Computed values

1. NiBN2 (P-6m2, hexagonal): rev-vdW-DF2 crystal density 3.594 g/cm³, mean nearest-neighbour (NN) spacing 1.639 Å, unit-cell parameter a 2.838 Å, ⟨dNN⟩ (Ni site, 3-fold coordination) 1.639 Å
2. Nb2SnS (Imm2, orthorhombic): PBEsol crystal density 7.774 g/cm³, mean nearest-neighbour (NN) spacing 2.559 Å, unit-cell parameter a 3.356 Å, unit-cell parameter b 3.544 Å, lattice parameter c 12.09 Å, ⟨dNN⟩ (Sn site, 6-fold coordination) 2.774 Å